* non-crystalline SiO$_2$ carrying 4.1 Si-CH$_3$ terminations per nm² of surface, F atom (bonded to Si of the surface) of reacted NF3 (split into CH3F2N (with CH3 from the slab, with no bond to the surface) and F (on Si)), adsorption density 0.69 nm⁻²: r2SCAN+rVV10 (remark: one small patch, and a learned potential made the glass; other products may be lower) F(adsorbate)-Si(surface) bond distance 1.59 angstrom, z coordinate relative to the highest non-hydrogen atom of the slab without adsorbate -0.5 angstrom
* Si, F-S pair (F$_{i}$–S$_{Si}$), C1-symmetric defect with net charge +1: PBEsol at r2SCAN's lattice F-Si bond distance at the defect in the 64-site cell with one k-point 1.636 angstrom, mean S–Si distance over 3 neighbors of the defect S atom in a 64-site cell with one k-point 2.305 angstrom
* 4H-SiC in P63mc, F on C's site next to N on C's site, 4H polytype, charge 0, C1 symmetry: HSE06 at r2SCAN's lattice minimum F-Si bond distance at the defect site 1.634 angstrom, mean N–Si distance (defect N to 3 Si neighbours) 1.769 angstrom
* bare Pnma-NiSi(010) (shortest cell edge along b), F atom (bonded to Si of the surface) of reacted SiMe3F (split into C3H9Si (on Si) and F (on Si)), adsorption density 0.89 nm⁻²: r2SCAN+rVV10 (remark: the thin slab distorts; the surface is metastable, as it has a lower form; other products may be lower) F(adsorbate)-Si(surface) bond distance 1.62 angstrom, z coordinate relative to the highest non-hydrogen atom of the slab without adsorbate 1.5 angstrom